Simulation summary

CrAg3 (Pm-3m) by PET-OMat-S (machine-learned potential) -> cell volume per atom 17.6 Å³/atom